Au on Zn's site in wurtzite ZnO (space group P63mc) (charge 0, spin 1/2, about Cs symmetry, nucleus: O with 4 Zn at 1.97 to 2.00 Å, 5.31 Å from the atom with the most spin) was studied in HSE06 (remark: rough, as it's sensitive to the k-mesh), where its isotropic part of the ¹⁷O hyperfine tensor equals -3.35 MHz and its anisotropic part b of the ¹⁷O hyperfine interaction (A∥ = a_iso + 2b) equals -1.36 MHz.

Within DD-PBE0 on HSE06 geometries, a Ge–vacancy defect pair (GeAl–VO) in α-aluminium oxide (space group R-3c) (charge 0, spin 1/2, about C1 symmetry, nucleus: O with 3 Al at 1.84 to 1.97 Å and 1 Ge at 1.95 Å, 1.95 Å from the atom with the most spin) is found to have an isotropic part of the ¹⁷O hyperfine tensor of -57.4 MHz, an anisotropic part b of the ¹⁷O hyperfine interaction (A∥ = a_iso + 2b) of -7.96 MHz and a spin density integrated over the atom's Voronoi cell of 0.046 electrons.

A C substitutional on O (CO) in quartz (silicon(IV) oxide) (space group P3221) (charge 0, spin 1, about C1 symmetry, nucleus: O with 2 Si at 1.61 to 1.62 Å, 2.73 Å from the atom with the most spin) was studied in HSE06, where its isotropic part of the ¹⁷O hyperfine tensor equals -12.3 MHz, its anisotropic part b of the ¹⁷O hyperfine interaction (A∥ = a_iso + 2b) equals -2.12 MHz, its C_Q(¹⁷O) equals -5.11 MHz, its EFG asymmetry (V_xx − V_yy)/V_zz equals 0.19, its spin density integrated over the atom's Voronoi cell equals 0.033 electrons and its PAW-sphere s spin population of the atom equals 0.003 electrons.

Within HSE06, a La substitutional on Hf (LaHf) in monoclinic hafnium dioxide (charge 0, spin 1/2, about C1 symmetry, nucleus: O with 1 O at 2.10 Å and 4 Hf at 2.19 to 2.46 Å, 2.1 Å from the atom with the most spin) is found to have an isotropic part of the ¹⁷O hyperfine tensor of -75.2 MHz, an anisotropic part b of the ¹⁷O hyperfine interaction (A∥ = a_iso + 2b) of -73.5 MHz, a C_Q(¹⁷O) of -7.12 MHz, an EFG asymmetry (V_xx − V_yy)/V_zz of 0.06, a spin density integrated over the atom's Voronoi cell of 0.451 electrons and a PAW-sphere s spin population of the atom of 0.012 electrons.